Calculated properties

Pd2GeSi [Pmn21], +3% uniaxial strain along [010] by WC → DOS near E_F (about ±0.2 eV) 0.253 states/eV per atom
AlNiIrRu [R3m] by GGA-PBE → DOS near E_F (about ±0.2 eV) 1.179 states/eV per atom